DFT results

Ca3CdF4Cl4 [Pm] by DFT (LDA) (remark: doubtful: it includes the strain energy of another functional's geometry) → heat of formation -2.98 eV atom⁻¹
orthorhombic TeSe3O8 [Ama2, orthorhombic], -3% uniaxial strain along [010] by DSH → calculated bandgap 5.77 eV
rhombohedral PbLa2SnO6 [R3, rhombohedral] by hybrid DFT (HSE06) → C13 71.21 GPa, C33 76.12 GPa, C44 42.79 GPa, Poisson's ratio (Voigt–Reuss–Hill average) 0.324, longitudinal sound velocity vl (polycrystalline) 4.469 km s⁻¹, transverse acoustic velocity vT in polycrystalline form 2.279 km s⁻¹
KH2SI [Pmma] by mBEEF → mean atomic volume 31.6 Å³/atom
cubic Sr3CaO4 [Pm-3m, cubic], -0.5% uniaxial strain along [001] by PET-OMat-S (machine-learned potential) → strain energy per atom 0.220 meV atom⁻¹, uniaxial normal stress (compression negative) -0.803 GPa
orthorhombic Sc2TiPd3 [Cmmm, orthorhombic] by hybrid DFT (HSE06) → mean atomic volume 17.4 Å³/atom
orthorhombic Mn2Fe4Al3Sn3 [Imm2, orthorhombic] by mBEEF (remark: doubtful: it includes the strain energy of another functional's geometry) → ΔH_mix relative to MnFe2Sn3 (Cmmm) and MnFe2Al3 (Cmmm) -5.930 meV atom⁻¹
monoclinic Sr2BaPbTe4 [P2/m, monoclinic] by HLE16 (remark: doubtful) → conduction-band effective mass 0.39 mₑ
YLu3Zn2In2 [P-4m2] by DFT-PBEsol → bulk modulus K 71 GPa
triclinic KGaGeSeS3 [P1, triclinic] by HISS → largest normal-mode wavenumber at the simulation cell's Brillouin-zone center 413.6 cm^-1, ΔH_mix relative to KGaGeS4 (I-4) and KGaGeSe4 (I-4) 3.216 meV atom⁻¹
monoclinic Mg2CdC3N6 [C2/m, monoclinic] by PET-OMAD-S (machine-learned potential) → mean atomic volume 11.5 Å³/atom
monoclinic Al5N2Sb2P [Cm, monoclinic] by HISS → electronic density of states near the Fermi level (within about 0.4 eV) 0.115 states/eV per atom